First-principles data

a free-standing (011) film of 8 cation layers cut from monoclinic (P21/c) ZrO2, at +1.5% biaxial strain, bare / LDA on r2SCAN+rVV10 geometries (remark: not checked against measurements) / surface formation energy (mean of both faces, relative to the equally strained crystal) 1.62 J m-2 / E_rel (ref. bulk m-phase, P21/c, at zero strain) 524.6 meV per cation / relative energy of the identically strained bulk counterpart (unstrained monoclinic P21/c bulk taken as zero) 31.4 meV per cation / abs(E_vac(top face) − E_vac(bottom face)) 0.00 eV
interstitial H in amorphous In-Ga oxide (In:Ga = 3:1), charge +1, as a hydroxyl whose O is bonded to In at 2.21 Å, In at 2.22 Å, with the next O 2.04 Å from H / r2SCAN meta-GGA (remark: a learned potential made the glass; this method's wavenumbers just missed their lab check) / O-H stretching vibration wavenumber without anharmonic correction 3488 cm^-1 / O-H bond length 0.979 Å / net Bader charge of H 0.60 e
P21/c-phase HfO2 with 6.25% of cation sites Al, 6.25% of cation sites Sc and 3.12% of O sites vacant to compensate charge, 0 GPa, Hf28Al2Sc2O62 quasirandom supercell, single configuration / HSE06 on r2SCAN+rVV10 geometries (remark: not checked against measurements) / E − E_Pca2_1 -64.3 meV per formula unit
Ge(100)-(2×1):H,OH (one of each per dimer, OH at the same end of every dimer in a row), band of the Hf-N stretch of N bonded to two C and Hf (mixed with the rock of CH3 bonded to C; rock of CH3 bonded to N; the highest in wavenumber of 3 such; one mode per cell) at the reacting site after the step O-H* + Hf(NEtMe)4 → O-Hf(NEtMe)3* + HNEtMe, simulation cell of 1.3 nm² / r2SCAN+rVV10 (remark: not checked against measurements; this method's intensities are noisy on Si and Ge, and weak ones by twofold or more; the product may have lower forms) / out-of-plane IR intensity per cell 1.7 km/mol
interstitial Ca in amorphous Si3N4, Fermi level in the centre of the gap / PBEsol on r2SCAN geometries (remark: not checked against measurements; a learned potential made the glass; no lower charge was tried; the guest binds to a flaw of the glass in some cells) / charge state with the lowest formation energy 0.00 e
(001)-oriented ferroelectric PbTiO3 film (P4mm) sandwiched between short-circuited ruthenium-terminated RuAl(001) electrodes, 17 cation-containing layers, PbO facing the electrodes, RuAl of CsCl type strained into registry with the film, atomically abrupt, monodomain / LDA on r2SCAN+rVV10 geometries (remark: the same calculation in r2SCAN+rVV10 missed its lab check; the electrode is strained by up to 8.0%; a band edge may be pinned at the Fermi level; includes any change in the interface's bonding) / ferroelectric modulation of the electron barrier height (polarisation away from minus towards the electrode) -0.11 eV
hydroxylated α-cristobalite SiO2(101) (4.9 OH/nm², single silanols), etch step (*O)3Si(SH) + H2O(g) → (*O)2Si(OH)(SH) + *OH (H2O breaking the Si-O back bond), in-plane cell area of 1.63 nm² / HSE06-D3(BJ)//r2SCAN+rVV10 (remark: r2SCAN+rVV10 missed its lab check on barriers) / reaction barrier measured from the adsorbed initial state 1.84 eV / energy of the transition state with respect to the infinitely separated reactants 1.29 eV / ΔE‡_rev 0.36 eV
Rh/Rh(111), single adatom at an A-type step with alternating Rh and Bi edge atoms / transition-state theory on PBEsol (remark: the same calculation in r2SCAN+rVV10 missed its lab check on barriers; the adatom is metastable, as it's lower once it enters or rearranges the surface; the added element's arrangement is assumed) / single-path rate of adatom descent at the step via the hopping mechanism at 25 °C 4.6e-10 s⁻¹ / single-path rate of adatom descent at the step via the hopping mechanism at 100 °C 1e-05 s⁻¹ / single-path rate of adatom descent at the step via the hopping mechanism at 250 °C 0.89 s⁻¹ / single-path rate of adatom descent at the step via the hopping mechanism at 400 °C 490 s⁻¹